| compound | space group | method | calculated smallest direct gap [eV] |
|---|---|---|---|
| Be2AsN3 | Cmc21 | DD-RSH-CAM | 6.301 |